Computed values

Formula & Space group & Functional & Result \\
\hline
BiMgVO$_{5}$ & P2$_{1}$/c, monoclinic & r2SCAN shifted to the HSE06 gap & long-wavelength refractive index 2.08; optical dielectric constant 4.32; n(589 nm) 2.14; long-wavelength birefringence 0.083; optical birefringence at 589 nm 0.099; Abbe number 22 \\
C$_{20}$H$_{28}$N$_{8}$Na$_{2}$NiO$_{6}$ & P-1, triclinic & r2SCAN+rVV10 shifted to the HSE06 gap & refractive index n at 20° from [100] (λ = 589 nm) 1.58; index of refraction at 589 nm for light polarized 35° from the c-axis 1.64; refractive index n at 56° from [010] (λ = 589 nm) 1.79 \\
FrBiCdCl$_{6}$ & P312, trigonal & r2SCAN shifted to the HSE06 gap with spin–orbit coupling & long-wavelength refractive index 1.81; optical dielectric constant 3.26; n(589 nm) 1.87; long-wavelength birefringence 0.016; optical birefringence at 589 nm 0.021; Abbe number 17 \\
MnCrGeF$_{6}$ & Cc, monoclinic & r2SCAN+U & average electron effective mass 4.00 m_0 \\
Ca2AsP & P3m1 & r2SCAN+rVV10 & average electron effective mass 0.18 m_0 \\
MgNiSiO$_{4}$ & Pnma, orthorhombic & r2SCAN+U & incompressibility 143 GPa \\
Hg$_{2}$ReF$_{6}$ & P-31m, trigonal & r2SCAN+rVV10 & average atomic basin volume of mercury from Bader analysis 27.6 Å³; average atomic basin volume of rhenium from Bader analysis 9.7 Å³; average atomic basin volume of fluorine from Bader analysis 13.7 Å³ \\
YTaIr & Imma, orthorhombic & r2SCAN & electric field gradient V$_{zz}$ at Y 6.28 ×10²¹ V/m²; quadrupole asymmetry parameter for yttrium 0.36; electric field gradient V$_{zz}$ at Ta 22.5 ×10²¹ V/m²; quadrupole asymmetry parameter for tantalum 0.85; magnitude of e²qQ/h at the Ta site 1727 MHz; Ta NQR frequency ν$_{NQR}$ (highest line) 341 MHz \\
C30H24Mo4N6Ni2O14 & P-1 & r2SCAN+rVV10 & V/N 10.4 Å3/atom \\
Li2CeSe2S & Cmmm & r2SCAN with spin–orbit coupling & valence-band spin splitting 0.00 meV; α (VB spin splitting) 0.00 eV Å; spin splitting of the conduction band 0.00 meV; SOC-induced spin-splitting parameter α (conduction band) 0.00 eV Å \\
SrMgVF$_{6}$ & P-31c, trigonal & r2SCAN+U & formation energy -3.67 eV/atom \\
NaTl$_{3}$U$_{2}$S$_{6}$ & C2/m, monoclinic & r2SCAN+rVV10 & total DOS at the Fermi energy calculated with SOC 0.48 per eV per atom \\